When a neutral gallium antisite on the indium site (GaIn) (site 2 of 3) in ordered In0.6Ga0.4As [Cm] (30-atom cell, from the pure elements) is calculated with SevenNet-0 (machine-learned potential), the energy of formation is -0.23 eV.
When the neutral zinc self-interstitial (Zn(i)) in ordered Cd0.75Zn0.25S [P-42m] (under -0.5% of biaxial strain in the (001) plane, 32-atom cell, from the pure elements) is calculated with DFT (LDA) (remark: doubtful: it includes the strain energy of another functional's geometry), the energy of formation is 1.97 eV.
When a neutral vacancy on the lutetium sublattice (VLu) in MnLu2S4 thiospinel (28-atom cell, from the pure elements) is calculated with PET-OMat-S (machine-learned potential), the energy of formation is 7.88 eV.
We ran DFT (PBE) on a neutral Ge vacancy in GeSi7 [R3] (32-atom cell, Si-rich) (remark: doubtful: it includes the strain energy of another functional's geometry) and found that its energy of formation is 2.72 eV.
We ran PET-MAD-S 1.6 (machine-learned potential) on a neutral As-on-Sb antisite (site 2 of 4) in InGaAlSb2As [Pm] (24-atom cell, from the pure elements) and found that its energy of formation is -0.43 eV.
When a neutral vacancy on the oxygen sublattice (VO) (next to 1 Sn and 1 Ti) in Ti2SnBa3O9 [Cmm2] (30-atom cell, from the pure elements) is calculated with DFT (PBE) (remark: doubtful: it includes the strain energy of another functional's geometry), the energy of formation is 3.93 eV.
We ran PET-OMAD-S (machine-learned potential) on the neutral sulfur self-interstitial (S(i)) in lautite (CuAsS) (24-atom cell, from the pure elements) and found that its energy of formation is 1.19 eV.
We ran DFT (PBE) on a neutral vacancy on the molybdenum sublattice (VMo) in tetragonal MoO2 (24-atom cell, O-rich) (remark: doubtful) and found that its energy of formation is -4.78 eV.
When a neutral tantalum antisite on the niobium site (TaNb) in Nb2TaN3 [P-6m2] (24-atom cell, from the pure elements) is calculated with PET-MAD-S 1.6 (machine-learned potential), the energy of formation is 0.00 eV.
When a neutral Si vacancy (site 2 of 2) in SnSi3Ge4 [P-4m2] (32-atom cell, from the pure elements) is calculated with DFT (r2SCAN) (remark: doubtful), the energy of formation is 2.87 eV.
We ran LAK on a neutral Ir vacancy in FeIrMn2 [Fm-3m] (32-atom cell, from the pure elements) (remark: doubtful: it includes the strain energy of another functional's geometry) and found that its energy of formation is 1.90 eV.
When a neutral gallium antisite on the aluminum site (GaAl) in ordered Ga1.5Al0.5O3 [Cm] (40-atom cell, from the pure elements) is calculated with BLYP+D3 (remark: doubtful: it includes the strain energy of another functional's geometry), the energy of formation is 3.78 eV.
When a neutral Te vacancy in K2Te [Fm-3m] (24-atom cell, K-rich) is calculated with DFT (r2SCAN), the energy of formation is 0.60 eV.
When a neutral Ga-on-In antisite (site 2 of 2) in In2GaAlP4 [R3m] (32-atom cell, from the pure elements) is calculated with DFT (LDA) (remark: doubtful: it includes the strain energy of another functional's geometry), the energy of formation is -0.25 eV.
When a neutral vacancy on the nitrogen sublattice (VN) in TiN [I4/mmm] (under +3.6% of biaxial strain in the (001) plane, 32-atom cell, Ti-rich) is calculated with PET-OMat-S (machine-learned potential), the energy of formation is -0.81 eV.
We ran DFT (PBEsol) on the neutral nitrogen self-interstitial (N(i)) in GaBNSb [P3m1] (36-atom cell, from the pure elements) and found that its energy of formation is 0.30 eV.
When a neutral vacancy on the tellurium sublattice (VTe) (next to 3 Ga) in ordered In0.5Ga0.5Te [P-6m2] (32-atom cell, from the pure elements) is calculated with PBE+D4 (remark: doubtful: it includes the strain energy of another functional's geometry), the energy of formation is 2.16 eV.
When a neutral carbon antisite on the silicon site (CSi) (site 5 of 5) in Si5C3Ge2 [R3m] (30-atom cell, from the pure elements) is calculated with PET-OMat-S (machine-learned potential), the energy of formation is 4.19 eV.
When a neutral Mn vacancy in In2Mn2O7 [Fd-3m] (44-atom cell, from the pure elements) is calculated with DFT (PBE) (remark: doubtful: it includes the strain energy of another functional's geometry), the energy of formation is 10.50 eV.
When a neutral vacancy on the vanadium sublattice (v(V)) in NiVSi [F-43m] (24-atom cell, from the pure elements) is calculated with PET-OMat-S (machine-learned potential), the energy of formation is 0.57 eV.
We ran DFT (r2SCAN) on a neutral vacancy on the rhodium sublattice (VRh) in C16 RhZr2 (24-atom cell, Rh-rich) and found that its energy of formation is 3.06 eV.
When a neutral vacancy on the zirconium sublattice (VZr) in rock-salt ZrN [Fm-3m] (32-atom cell, N-rich) is calculated with MACE-MPA-0 (machine-learned potential), the energy of formation is -0.59 eV.
We ran DFT (PBEsol) on a neutral niobium antisite on the tantalum site (NbTa) in W2NbTaC4 [P3m1] (32-atom cell, from the pure elements) and found that its energy of formation is 0.02 eV.
We ran DFT (r2SCAN) on a neutral H interstitial in MgZn2O3 [P2/m] (48-atom cell, from the pure elements) (remark: doubtful: it includes the strain energy of another functional's geometry) and found that its energy of formation is 2.22 eV.
When a neutral silicon antisite on the carbon site (SiC) in Si4GeC3 [P-43m] (32-atom cell, from the pure elements) is calculated with DFT (PBE), the energy of formation is 0.58 eV.
When a neutral vacancy on the selenium sublattice (VSe) (site 2 of 3) in ZrSe3 [P21/m] (32-atom cell, Zr-rich) is calculated with DFT (LDA) (remark: doubtful: it includes the strain energy of another functional's geometry), the energy of formation is -0.80 eV.
We ran DFT (r2SCAN) on the neutral gallium self-interstitial (Ga(i)) in GaIn3Se3S [P3m1] (32-atom cell, from the pure elements) (remark: doubtful: it includes the strain energy of another functional's geometry) and found that its energy of formation is 1.62 eV.
When a neutral O vacancy (3-fold site) in NaLiNb2O6 [R3] (40-atom cell, from the pure elements) is calculated with DFT (PBE) (remark: doubtful: it includes the strain energy of another functional's geometry), the energy of formation is 5.76 eV.
When a neutral vacancy on the cobalt sublattice (VCo) in BiCo [P63/mmc] (32-atom cell, Co-rich) is calculated with DFT (r2SCAN), the energy of formation is -0.75 eV.
We ran DFT (LDA) on a neutral vacancy on the oxygen sublattice (VO) (site 1 of 3) in Sn3ZrO8 [Immm] (24-atom cell, from the pure elements) and found that its energy of formation is 4.76 eV.
We ran SevenNet-l3i5 (machine-learned potential) on a neutral vacancy on the oxygen sublattice (VO) (site 2 of 4) in ordered Hf0.5Zr0.5O2 [Pc] (24-atom cell, from the pure elements) and found that its energy of formation is 6.66 eV.
We ran AM05 on a neutral arsenic antisite on the gallium site (AsGa) in CuAu-ordered GaP0.5As0.5 (32-atom cell, from the pure elements) (remark: doubtful: it includes the strain energy of another functional's geometry) and found that its energy of formation is 2.26 eV.